| formula | space group | case | method | remark | result |
|---|---|---|---|---|---|
| h-BN | P63/mmc | C on B's site next to a vacancy of B, at the measured lattice, charge -1, spin 1/2, about Cs symmetry, nucleus: N with 2 B at 1.39 Å, with the most spin | HSE06 | - | ¹⁴N isotropic hyperfine coupling constant 106 MHz; ¹⁴N dipolar HFCC A_dip (A∥ = A_iso + 2A_dip) 22.7 MHz; ¹⁴N quadrupole coupling constant e²qQ/h -0.81 MHz; asymmetry parameter of the electric-field-gradient (EFG) tensor 0.49; site spin magnetisation (Voronoi-cell integration) 0.458 electrons; Ns↑ − Ns↓ in the atom's PAW sphere 0.041 electrons |
| CaF2(111) | - | ligand transfer F* + TiCl4 → Cl* + TiFCl3, which hands Cl to a top Ca atom (originally bonded to 7 F), 1.52 nm² slab cell | RPBE//r2SCAN+rVV10 | r2SCAN+rVV10 missed its lab check on barriers; a higher saddle may lie on the way | intrinsic activation energy (relative to the adsorbed reactant) 1.03 eV; ETS relative to the separated reactants 1.17 eV; reverse barrier height referenced to the adsorbed products 1.24 eV |
| monoclinic HfO2 | P21/c | W on Hf's site next to a vacancy of O, on the O site with 3 Hf neighbours at a mean 2.08 Å, net spin 2 μB at charge 0 and 3 μB at charge -1, in a metastable form at charge 0 | DD-r2SCAN | such values missed their lab check | spectral width of the emission at T = 0 K (e⁻ capture, initial q = 0) 0.53 eV |
| gallium monoarsenide | F-43m, #216 | H interstitial at the Ga core of the vacancy-type Frank partial, Burgers vector b = 1/3⟨111⟩, dislocation line ∥ ⟨110⟩, stacking fault plane (111), most stable core found, defect spacing along the line 16.0 Å | r2SCAN | not checked against measurements | ε(+1/-1) − E_VBM in the bulk 0.70 eV |
| O-covered Ta(110) at a coverage of 13.0 O atoms/nm², starting from the clean surface | - | 0.92 nm² slab cell | r2SCAN+rVV10 | from a provisional projection | bond-averaged O-Ta ICOHP for added O atoms with Ta coordination number 3 -4.83 eV; avg. O-Ta bond order from ICOBI, added O on 3 Ta 0.58 |
| rhombohedral dibismuth triselenide | - | Si in an interstitial position | DD-RSH-CAM | - | dNN(Si–Se) at q = +4 2.26 Å; dNN(Si–Se) at q = +2 2.31 Å |
| ZnF2(110) | - | ligand transfer F* + GeCl4 → Cl* + GeFCl3, which hands Cl to a top Zn atom (originally bonded to 5 F), 1.65 nm² slab cell | rev-vdW-DF2//r2SCAN+rVV10 | not checked against measurements | adsorption energy before reaction (negative if bound) -0.64 eV; energy of the separated products relative to the separated reactants 0.02 eV; reaction energy from the separated reactants to the adsorbed products, before desorption -0.32 eV; E_des(product) 0.34 eV; ΔEr between separated reactants and separated products, surface in its lowest-lying structure found -0.17 eV |
| diamond cubic Si | Fd-3m | Zn on Si's site next to interstitial Ni, charge -1, spin 1/2, about Cs symmetry, nucleus: Ni with 5 Si at 2.30 to 2.34 Å and 1 Zn at 2.38 Å, part of the defect and with the most spin | DD-PBE0 on HSE06 geometries | - | site spin magnetisation (Voronoi-cell integration) 0.231 electrons |
| Al(CH3CH(CH2)CH3)(dmap) adsorbed on Al/Cu-terminated θ-CuAl2(101) | - | dmap: 1-dimethylamino-2-propoxide | r2SCAN+rVV10//rev-vdW-DF2 | the same calculation in rev-vdW-DF2 missed its lab check | E_form (ref. Al(s), CH4(g), H2O(g), NH3(g), H2(g)) 4.42 eV |
| LaF3(0001) | - | reaction La(dmae)2* + F* + Hdmae(g) → La(dmae)3* + HF(g) (dmae = 2-dimethylaminoethoxide) at a top La atom (originally bonded to 9 F), 1.33 nm² slab cell | r2SCAN+rVV10 | not checked against measurements; a state may be metastable; crowded by its periodic images | reaction energy ΔE for taking up the ligand 0.29 eV |
| gaseous PH2(CF3) | - | name: (trifluoromethyl)phosphine | binary-encounter-Bethe (BEB) theory on G0W0 levels//ωB97X-D3(BJ) | not checked against measurements | 100 eV total electron ionisation (EI) cross-section 8.80 Å²; 200 eV total electron ionisation (EI) cross-section 7.62 Å²; 500 eV total electron ionisation (EI) cross-section 4.83 Å²; 1000 eV total electron ionisation (EI) cross-section 3.02 Å² |
| hafnium disilicide | Cmcm, #63 | unsupported (010) film with a thickness of 3.89 nm, made, atomic layers: 26, termination: Si on Hf (both faces), unrelaxed first interlayer spacing: 2.10 Å, temperature: 300 K, current direction: [001] | PBEsol on rescaled r2SCAN geometries | not checked against measurements | ballistic conductance per unit width 20.4 G₀/nm; Sharvin conductance per unit cross section GSh/A 0.409 ×10¹⁵ S/m²; ballistic conductance per area normalized to the bulk value 0.970; bulk-normalized conductivity (CRTA, same τ as bulk) 0.888 |
| amorphous Ga-Zn oxide (Ga:Zn = 1:2) | - | Ga atom (bonded to 5 O; 3.47 Å from the defect) at an O vacancy holding one H (charge +1; as H on metal; the missing O was bonded to 4 Zn; nearest metals Zn at 1.7 Å, Zn at 1.9 Å, Zn at 2.1 Å, Zn at 2.4 Å and Zn at 3.4 Å) | HSE06 on r2SCAN geometries | such values missed their lab check; a learned potential made the glass | ⁷¹Ga C_Q 21.5 MHz |
| ordered Hf0.5Zr0.5O2 | Pc, #7 | C atom occupying an O lattice site, O site, CN = 2 Hf + 2 Zr, ⟨d⟩ = 2.19 Å, M = 1 μB (q = +5) and 0 μB (q = +4) | HSE06 | it has rearranged away from the named sites; one charge is never the lowest (negative U); an unsure charge correction; a lower structure may be missing; such barriers missed their lab check, and real ones can be far lower | Marcus barrier for conduction-band electron capture by the +5 charge state 0.83 eV |
| tetragonal P42/nmc HfO2 with Ti substituting 12.5% of the cations | - | coherent with the (111) plane of the polar phase at 0% biaxial strain, in its own most stable orientation, one SQS supercell (Hf28Ti4O64) | r2SCAN | the same calculation in r2SCAN+rVV10 missed its lab check; the tetragonal cell is distorted, and is tetragonal only on average | ΔE vs. polar Pca21 film 25.7 meV per formula unit |
| amorphous In-Ga-Zn oxide (In:Ga:Zn = 5:1:6) | - | O atom (bonded to 3 In and 1 Zn at 1.95 to 2.44 Å), defect-free, quenched sample 7 | HSE06 on r2SCAN geometries | such values missed their lab check; a learned potential made the glass | oxygen-17 quadrupolar coupling C_Q 4.03 MHz |
| bixbyite diindium trioxide | Ia-3, #206 | Mg atom occupying an In lattice site, In site, CN = 6 (O), d_avg = 2.19 Å, M = 1 μB (q = 0), 0 μB (q = -1), metastable at q = -1 | DD-r2SCAN | the same atoms are lower as another defect; such barriers missed their lab check, and real ones can be far lower | classical electron capture barrier at charge 0 from the configuration coordinate diagram 0.09 eV |
| reaction AlH(CH3)2* → AlH(CH3)* + CH3* on Al-terminated γ-TiAl(110) precovered with 3.7 CH3CH(CH3)O per nm² | - | slab cell with a surface area of 1.37 nm² | optB88-vdW//rev-vdW-DF2 | this method puts whole depositions too far uphill; an adsorbed state may be short-lived; the layer rearranges into a higher form than its reference, and a lower one may exist; the search may have missed a lower arrangement of the layer | ΔrE for separately adsorbed species -0.51 eV |
| gaseous BBr3(NHMe2) | - | name: tribromo(dimethylamine)boron | B2GP-PLYP-D3(BJ)//ωB97X-D3(BJ) | not checked against measurements | first vertical ionization energy 9.33 eV; AIE 8.90 eV; EA_ad (anion is a loosely bound fragment complex) 0.45 eV; anion vertical detachment energy (anion consists of loosely bound fragments) 3.03 eV |
| TiCl4/purge/SiH3CH3/purge sequence for thermal ALD of TiSi2 on Si-terminated C49-TiSi2(021) (cell with a < c < b) | - | doses: 10 Pa for 2 s then 100 Pa for 10 s, with 5 s purges | a mean-field microkinetic model on r2SCAN+rVV10//rev-vdW-DF2 (worse than guessing on published processes) | this model missed its lab check; saturation is unsure, as dense layers rebuild the surface; no growth of TiSi2, with solid SiC favoured; that may be false, as this functional puts deposition too far uphill | net areal density of Si atoms added per cycle at 100 °C 0.00 atoms/nm²; net areal density of Ti atoms added per cycle at 100 °C 0.00 atoms/nm²; net areal density of Si atoms added per cycle at 200 °C 0.00 atoms/nm²; net areal density of Ti atoms added per cycle at 200 °C 0.00 atoms/nm² |
| α-cristobalite SiO2(101) with a single-silanol density of 4.9 nm⁻² | - | band of the antisymmetric Si-O stretch of O bonded to two Si (one mode per cell) at the reacting site after the step O-SiMe3* + Si2Cl6 → O-Si(SiCl3)Cl2* + SiMe3Cl (earlier: SiMe3(NMe2) binds at O-H and loses NMe2 as HNMe2; SiCl3 = trichlorosilyl), 1.6 nm² per periodic cell | r2SCAN+rVV10 | the product may have lower forms | average length of the stretching bonds 1.619 Å; longitudinal interatomic force constant (Cartesian IFC) of the bond 26.7 eV/Å² |
| GaN(10-10) facet whose top Ga atoms each carry one NH2 and whose top N atoms each carry one H | - | etch step *Ga + *NH + HF(g) + NH3(g) → *Ga-F + *NH-H + NH3(g) (HF splitting its H-F bond over Ga and NH, with NH3 as the proton's relay), A_cell = 0.99 nm² | HSE06-D3(BJ)//r2SCAN+rVV10 | not checked against measurements; a barrierless path may exist; a higher saddle may lie on the way; other bonds change too; the saddle covers only a later part of the step | ETS − E_intermediate 0.62 eV; ETS (relative to separated reactants) -0.58 eV; effective barrier (largest energy rise from an earlier to a later state along the pathway, including desorption) 1.39 eV |
| amorphous phase of In-Ga-Zn-O with 2:3:1 cation stoichiometry | - | O atom (bonded to 2 Ga; to 1 In and 2 Ga without the defect; 1.41 Å from the defect) at interstitial H (charge -1; as a hydroxyl; nearest metals Ga at 2.4 Å, Ga at 2.5 Å, In at 2.6 Å, Ga at 2.8 Å and In at 3.2 Å) | r2SCAN | not checked against measurements; a learned potential made the glass; the structure isn't a minimum in HSE06; metals trap two of the electrons, and in HSE06 such forms are almost never as stable as charge +1; without the cell's charged background, about 0.2 eV higher per unit of positive charge; with the core hole its sign may differ | O 1s binding energy shift in the initial-state approximation, relative to the O mean in the pristine film -0.43 eV; defect-induced initial-state shift in the O 1s binding energy of the same atom -0.46 eV |
| aqueous cleavage of the Si-C bond of SiH-CH2 at a corner of the cage Si4(CH2)6, whose other corners bear H (a cluster model of SiC) by F⁻ | - | 3 additional explicit water molecules, 1 M etchant, associative mechanism | ωB97M-V/SMD//B3LYP-D4 | this method missed its lab check | Gibbs free energy of association of the separated reactants into the reactant complex at 25 °C 35.0 kJ mol⁻¹; Gibbs energy of activation Δ‡G for TS1 measured from the isolated reactants (formation of the Si-F bond, 25 °C) 125.3 kJ mol⁻¹; free energy of the adduct intermediate relative to the isolated reactants at 25 °C 116.8 kJ mol⁻¹; ΔG of the product complex vs. separated reactants (25 °C) 20.7 kJ mol⁻¹ |